Calculated properties

[r²SCAN] monoclinic Cd₂K₃SbO₆ (space group C2/m): distance to the next valence band = 0.02 eV
[r²SCAN] tetragonal InNd₂Ge₂ (space group P4/mbm): interband ε2 (3 eV) = 19, interband ε2 (5 eV) = 8.1
[r²SCAN shifted to the HSE06 gap] rhombohedral KZnB₃H₁₂ (space group R3): onset of direct absorption at 1 per μm = 7.59 eV, computed onset above band gap = 0.14 eV, onset of direct absorption at 10 per μm = 7.77 eV, direct absorption at 589 nm = 0.00 per μm, efficiency of an ideal solar cell 0.5 μm thick by direct absorption = 0.0 %
[r²SCAN] tetragonal Sn₃Pt₄TiSr₂ (space group P-4m2): sizes of spin moments (with spin-orbit coupling, Ti) = 0.82 μB
[r²SCAN+rVV10] monoclinic C₃H₉Br₃P₂ (space group P2₁/c): bulk over shear modulus = 2.12, longitudinal sound speed = 2.75 km/s, transverse sound speed = 1.48 km/s, mean sound speed = 1.65 km/s, Debye temperature = 206 K, minimum lattice thermal conductivity = 0.56 W/(m K)
[r²SCAN] monoclinic TiAcRbO₄ (space group P2₁/m): computed least direct gap = 4.32 eV, computed band gap with spin-orbit coupling = 4.24 eV
[r²SCAN+U] γ-Ti₃O₅: shear modulus = 87.1 GPa, Young's modulus = 227 GPa, Poisson ratio = 0.30, density = 4.26 g/cm³, hydrostatic bulk modulus = 190 GPa, universal anisotropy index = 0.31; vs experiment: density = 4.35 g/cm³ (γ, monoclinic, X-ray density)
[r²SCAN] trigonal TaPaCdO₆ (space group P-31c): electron density of states mass = 18 m_e, effective density of conduction states at 300 K = 1.9e+21 per cm³, distance to the next conduction band = 0.00 eV, hole mass = 2.2 m_e, hole density of states mass = 4.5 m_e, effective density of valence states at 300 K = 2.4e+20 per cm³
[r²SCAN+U] cubic CrLaF₆ (space group Fm-3m): energy above hull = 85 meV/atom, density = 3.32 g/cm³
[r²SCAN shifted to the HSE06 gap] tetragonal TmBa₂O₃F (space group P4/nmm): refractive index at 589 nm (across c) = 1.85, refractive index at 589 nm (along c) = 1.87
[r²SCAN] HfRh2 (space group Cmmm): states at Fermi level with spin-orbit coupling = 0.58 per eV per atom, cohesive energy with spin-orbit coupling = 6.40 eV/atom
[r²SCAN] Pd4PtSb2 (space group P4/mmm), 121Sb Mössbauer spectrum: mean isomer shift against InSb = 1.39 mm/s
[r²SCAN] La2IrGa3 (space group Cm): computed band gap = 0.00 eV
[HSE] RbNa2CeBr6 (space group R3): computed least direct gap = 4.85 eV
[r²SCAN] Tm3Pd4Ge4 (space group Immm): states at the Fermi level = 0.55 per eV per atom
[r²SCAN] Y2Co3NiGe4 (space group P-4m2): elastic constant (C11) = 215 GPa, elastic constant (C12) = 66.5 GPa, elastic constant (C13) = 120 GPa, elastic constant (C33) = 190 GPa, elastic constant (C44) = 63.3 GPa, elastic constant (C66) = 36.8 GPa
[r²SCAN+U shifted to the HSE06 gap] orthorhombic NiAg₂F₄ (space group Pbam): refractive index at long wavelengths = 1.76, electronic permittivity = 3.09, refractive index at 589 nm = 1.79, birefringence at long wavelengths = 0.031, birefringence at 589 nm = 0.030, Abbe number = 29
[r²SCAN+rVV10] triclinic C₈H₈O₅ (space group P-1): electron mass (at 8° from [111]) = 3.9 m_e, electron mass (at 18° from b) = 4.8 m_e, electron mass (at 12° from [10−1]) = 23 m_e
[r²SCAN] trigonal Ni₂ScLaP₂ (space group P-3m1): interband ε2 (3 eV) = 12, interband ε2 (5 eV) = 7.9
[r²SCAN+U] Na2Mn2O3 (space group P43212): mean Bader basin volume (Na) = 8.6 Å³, mean Bader basin volume (Mn) = 13.0 Å³, mean Bader basin volume (O) = 17.0 Å³
[r²SCAN] Ca3Fe3N5 (space group P-1): elastic constant (C45) = 2.1 GPa, elastic constant (C46) = -16.7 GPa, elastic constant (C56) = -4.2 GPa
[r²SCAN] monoclinic In₃PtBa₃ (space group C2/m): states at the Fermi level = 0.75 per eV per atom
[r²SCAN] tetragonal Al₂InNi₉ (space group P4/mmm): width of hyperbolic range = 0.00 eV, mean interband ε2 from 800 to 2500 nm = 50
[r²SCAN+U] triclinic FeMg₄O₅ (space group P-1): elastic constant (C24) = 5.5 GPa, elastic constant (C25) = 3.0 GPa, elastic constant (C26) = -1.3 GPa, elastic constant (C34) = 17.5 GPa, elastic constant (C35) = -2.4 GPa, elastic constant (C36) = -4.5 GPa
[r²SCAN+rVV10 shifted to the HSE06 gap] Cs2(N3)Cl (space group P4/mbm): refractive index at 589 nm (across c) = 1.82, refractive index at 589 nm (along c) = 1.62
[r²SCAN] Sr2AuGa3 (space group Pmm2): plasma frequency = 3.48 eV, rms Fermi velocity = 6.47 ×10⁵ m/s, resistivity times mean free path = 29.2 ×10⁻¹⁶ Ω m², lowest plasma frequency = 2.15 eV, highest plasma frequency = 3.99 eV, resistivity times mean free path along best axis = 21.3 ×10⁻¹⁶ Ω m²
[r²SCAN] LaMg11Al (space group C2/m): interband ε2 (3 eV) = 8.0, interband ε2 (5 eV) = 1.5
[r²SCAN] Ti3PdC (space group C2/m): mean Bader charge (Ti) = 1.30 e, mean Bader charge (Pd) = -1.65 e, mean Bader charge (C) = -2.26 e
[r²SCAN] cubic GaCuRhTi (space group F-43m): plasma frequency = 3.93 eV, rms Fermi velocity = 3.31 ×10⁵ m/s, resistivity times mean free path = 10.7 ×10⁻¹⁶ Ω m²
[r²SCAN+rVV10] orthorhombic Pu₂Rb₂Br₇ (space group Cmmm): net moment = 1.00 μB/atom
[r²SCAN+rVV10] monoclinic SnCrCsS₄ (space group Pm): electron mass (along a) = 0.40 m_e, electron mass (along b) = 0.59 m_e, electron mass (normal to the ab plane) = 6.5 m_e
[r²SCAN] trigonal MgSr₂RaSi₂O₈ (space group P-3m1): computed band gap = 5.53 eV